Calculated properties

Compound & Case & Functional & Remark & Result \\
\hline
a-In–Ga–Zn–O with cation ratio In:Ga:Zn = 2:1:1 & In atom (neighbours O at 2.11, 2.13, 2.14, 2.21 and 2.27 Å; nearest metal Ga at 3.29 Å; 4.88 Å from the defect) at an O vacancy (charge +1; the missing O was bonded to 4 In; nearest metals In at 1.9 Å, In at 2.3 Å, In at 2.5 Å, In at 2.7 Å and In at 3.6 Å) & r2SCAN meta-GGA & not checked against measurements; a learned potential made the glass; this method's Ga and In couplings were 30 to 70% too small in two measured radicals; the isotropic part lacks core polarization; this form is never the stable one in HSE06 & ¹¹⁵In hyperfine tensor average (A$_{xx}$ + A$_{yy}$ + A$_{zz}$)/3 75.5 MHz; principal hyperfine parameter A$_{ii}$ of ¹¹⁵In (smallest in magnitude) 73.8 MHz; intermediate-magnitude principal value of the ¹¹⁵In hyperfine tensor 74.0 MHz; ¹¹⁵In hyperfine interaction along the principal axis of strongest coupling 78.8 MHz \\
amorphous InGaZnO4 & O atom (of those within 4 Å) whose 1s level changes most at an O vacancy (charge 0) & r2SCAN meta-GGA & such values missed their lab check; a learned potential made the glass; some sites may ionize in a larger cell; some sites include a lasting rearrangement of the glass & size of the quadrupole coupling C_Q of ¹⁷O (mean over the 5 sites where it's bonded to 1 In, 1 Ga and 2 Zn) 2.47 MHz; average absolute ¹⁷O quadrupole coupling constant C_Q for the 4 sites where O is bonded to 1 In and 3 Zn 2.59 MHz \\
SiMe3F adsorbed on bare RuAl(110) & coverage 1.00 per nm², reacted: split into SiC2H6F (on Ru) and CH3 (on Ru), 1 Si-C bond opened & rev-vdW-DF2 & the same calculation in r2SCAN+rVV10 missed its lab check; other products may be lower & ΔE$_{ads}$, reactive, from the gas phase (exothermic < 0) -0.90 eV \\
amorphous SiO$_2$ surface carrying 4.1 × 10¹⁴ OH/cm² & gain peak (mostly the antisymmetric deformation of CH3 bonded to Si) in the infrared difference spectrum (after less before, reacting groups only, field normal to the surface, 20 cm-1 line width) of the step O-H* + SiMe3Cl → O-SiMe2Cl* + CH4, in-plane cell area of 1.5 nm² & r2SCAN+rVV10 & not checked against measurements; one small patch, and a learned potential made the glass; the product may have lower forms & per-cell gain in infrared absorption intensity, given as that of one equally tall line 6.3 km/mol \\
hydrogenated amorphous silicon carbonitride (SiCN:H) with 39% H (modelled as Si36N22C28H54) & one Ar atom, at one cell's lowest site, centred 2.36 Å from the nearest atom of the undisturbed glass, closest contact Ar to H 2.39 Å & r2SCAN+rVV10 & not checked against measurements; the glass is a bond-switching model & incorporation energy relative to the isolated gas species (negative if bound) -0.11 eV; solution-energy zero-point correction ΔE$_{ZPE}$ 0.02 eV \\
the aqueous cleavage of the Ge-Ge bond of GeH(SiH3)2-GeH3 (a cluster model of SiGe) by OH⁻ & 3 further explicit waters, etchant at 1 mol/L, direct path with no adduct & r2SCAN-D4/SMD//B3LYP-D4 & this method missed its lab check & relative Gibbs energy of the pre-reactive complex (25 °C, separated reactants as zero) 33.8 kJ/mol; free energy of the first transition state (Ge–O bond formation, Ge–Ge bond breaking and hydrogen transfer) with respect to the isolated reactants at 25 °C 87.0 kJ/mol; relative Gibbs energy ΔG of the intermediate (bond cleaved, incoming group bound to the central atom, 25 °C, separated reactants as zero) 87.1 kJ/mol; Gibbs energy ΔG of transition state 2 (transfer of hydrogen) relative to the infinitely separated reactants at 25 °C 101.5 kJ/mol; Gibbs energy ΔG of the post-reactive complex relative to the reactants at infinite separation (25 °C) 47.6 kJ/mol \\
3-layer stack of InSe in AbbA CaaC AbbA stacking & stacking written from the bottom layer up, anion sites capitalized & DFT-LDA & not checked against measurements & VBM relative to the vacuum level above -5.629 eV; CB edge position vs. top vacuum level -4.814 eV \\
gas-phase reaction CH3NHCH2CH2N(CH3)CH3 → CH3NHCH2CH2NCH3 + CH3 & - & a collision-limit estimate on PBE0-D3(BJ) with Lindemann falloff & not checked against measurements & log k upper limit (base 10, k in s⁻¹) at 300 °C and 100 Pa N$_2$ -8.1 \\
acid-base equilibrium Cu(C$_4$H$_5$O$_6$)(H$_2$O)$_5$⁺ = Cu(C$_4$H$_4$O$_6$)(H$_2$O)$_3$⁰ + 2 H$_2$O + H⁺ in aqueous medium & ligand, in any protonation state: L-tartrate & PBE0-D3(BJ)/SMD//B3LYP-D4 with 12 explicit outer waters & the same calculation in ωB97M-V/SMD missed its lab check; the method's mean absolute error on like measurements is 2.2 log units & negative base-10 logarithm of the acid dissociation constant at 25 °C -5.1 \\
amorphous Si3N4 with 4.3 NH2 and 4.3 NH per nm² & reaction [CH3O3S]* + Hf(NMe2)4 → NMe2* + [CH3O3S]Hf(NMe2)3 (Hf(NMe2)4 = tetrakis(dimethylamido)hafnium) at a full inhibitor layer of methanesulfonic acid (bound by MeSO3H + NH2* → CH3SO3* + NH3; 3.4 per nm²), less one molecule per cell,, 1.16 nm² cell, gas at 10 Pa & transition-state theory on optB88-vdW//r2SCAN+rVV10 & not checked against measurements; an unconfirmed saddle; its edge-sharing tetrahedra may be unusually reactive; one patch of a glass that a learned potential made; the slab has a lower form; with estimated vibrations & common logarithm of the forward reaction rate coefficient (per second, from the adsorbed state) at 250 °C -5.0 \\
initially clean w-ZnO(10$\bar{1}$0) with 4.5 × 10¹⁴ adsorbed H atoms/cm² & surface area of 1.34 nm² per cell & r2SCAN+rVV10 & - & broken backbonds per supercell 0.0 \\
(001)-oriented polar orthorhombic Hf$_{0.5}$Zr$_{0.5}$O$_2$ (space group Pca2_1) between short-circuited titanium-terminated TiN(111) electrodes & 8 cation planes thick, ordered alloy, rock-salt TiN strained to fit the film, abrupt single-domain model, polarization counted from cubic fluorite, with 1/6 O added for each outermost cation at its top interface, polarized toward the top interface, at the interface that the polarization points toward & r2SCAN+rVV10 & not checked against measurements; the film reconstructed here & areal density of O(film)–Ti(electrode) contacts 26.5 per nm²; min. contact length (film O to electrode Ti) 2.04 angstrom; ⟨d⟩ of O(film)–Ti(electrode) contacts 2.17 angstrom; areal density of Zr(film)–Ti(electrode) contacts 12.6 per nm²; min. contact length (film Zr to electrode Ti) 2.89 angstrom; ⟨d⟩ of Zr(film)–Ti(electrode) contacts 3.41 angstrom \\